{"formula": "hexagonal Al9Fe2Ba", "sg": "P6/mmm, no. 191", "case": "neutral interstitial Al, 24 atoms per supercell", "xc": "r2SCAN", "DOS near EF (about ±0.4 eV) [states/eV per atom]": 0.420}
{"formula": "chalcopyrite GaAgS2", "sg": "I-42d, no. 122", "case": "(110) surface, 4.1 Å thick film", "xc": "HSE06@PBE", "ionization potential [eV]": 7.1}
{"formula": "In4AsP2Sb", "sg": "I-42m", "xc": "r2SCAN", "computed energy band gap [eV]": 0.4}
{"formula": "orthorhombic WCoP", "sg": "Pnma, no. 62", "xc": "PBE", "ΔEf [eV/atom]": -0.5}
{"formula": "TaMoN2", "sg": "P63/mmc", "case": "(11-20) surface, 4.4 Å film", "xc": "PBE", "γ_surf [J/m²]": 2.7}
{"formula": "orthorhombic CuPtAsS2", "sg": "Cmc2_1, no. 36", "case": "neutral S vacancy defect (next to 1 As, 2 Cu and 1 Pt), 30-atom supercell, referenced to the pure elements", "xc": "optB88-vdW", "remark": "doubtful: it includes the strain energy of another functional's geometry", "formation energy [eV]": 2.2}
{"formula": "cubic ordered Ba0.25Sr0.75F2", "sg": "Pm-3m, no. 221", "xc": "LDA", "vt (polycrystal) [km/s]": 2.750, "Debye temperature from elastic wave velocities [K]": 363.3}
{"formula": "tetragonal GaNi2CeAs", "sg": "I4mm, no. 107", "case": "(100) surface, 8.1 Å thick film", "xc": "PBEsol", "γ_surf [J/m²]": 1.5}
{"formula": "tetragonal LaSi2TaO8", "sg": "I-4m2, no. 119", "case": "(100) surface, 6.9 Å thick film", "xc": "PBE", "average distance from each atom to its closest neighbor [angstrom]": 1.741, "height difference between the highest and lowest nuclei in the film [angstrom]": 6.052, "min. internuclear distance [angstrom]": 1.588}
{"formula": "coesite (SiO2)", "sg": "C2/c", "case": "Sn substituting for Si (site 2 of 2), 1 in 8", "xc": "mBJ", "computed largest eigenvalue gap in the neighborhood of the Fermi level [eV]": 5.658, "computed energy of the lowest unoccupied state relative to the highest occupied state [eV]": 5.658, "measured": "undoped SiO2 (amorphous, fused silica): band gap = 9.0 eV (298 K)"}
{"formula": "rhombohedral Sb2SeTe2", "sg": "R3m, no. 160", "case": "isolated sheet, N = 3 layers", "xc": "PET-OMat-S+D3(BJ) (machine-learned potential)", "energy of cleavage [J/m²]": 0.5}
{"formula": "LiNaAg2O2", "sg": "C2/c", "case": "neutral Ag-on-Na antisite, 24-atom cell, from the pure elements", "xc": "LDA", "remark": "doubtful: it includes the strain energy of another functional's geometry", "formation energy [eV]": 1.9}
{"formula": "hexagonal CoRh", "sg": "P-6m2, no. 187", "case": "(11-20) surface, 5.2 Å thick film", "xc": "PBEsol", "average distance from each atom to its closest neighbor [angstrom]": 2.435, "height difference between the highest and lowest nuclei in the film [angstrom]": 3.948, "min. internuclear distance [angstrom]": 2.387}
{"formula": "1T-SnSe2", "sg": "P-3m1, no. 164", "case": "isolated sheet, 1-layer", "xc": "CHGNet 0.3.0+D3(BJ) (machine-learned potential)", "energy of cleavage [J/m²]": 0.4}
{"formula": "HfZrSe2Te2", "sg": "C2/m", "case": "sheet, 1 layer", "xc": "PET-OMAD-S (machine-learned potential)", "remark": "doubtful: it includes the strain energy of another functional's geometry", "ΔEf [eV/atom]": -1.1}
{"formula": "trigonal SnGe2S3", "sg": "P3m1, no. 156", "xc": "HSE06", "remark": "doubtful: the step to a band edge, which was taken from another method's bands, may not hold here", "computed energy band gap [eV]": 0.0}